Simulation summary

compound  space group  system  method  heat of formation [eV atom⁻¹]
Ba2TeO5  Pnma, #62  spin polarization neglected  r2SCAN  -2.31
AuOF  R-3  -  r2SCAN+D4  -0.64
RbPb2Br5  I4/mcm, #140  -  r2SCAN+rVV10  -1.32
W  Im-3m, #229  -  r2SCAN  0.00
La2SF4  R-3m, #166  -  r2SCAN  -4.06
Th2Sn  I4/mcm  -  PBE  -0.44
La2ZnO4  I4/mmm, #139  -  r2SCAN  -3.04
TiAu5Cd  Cm  -  r2SCAN  -0.26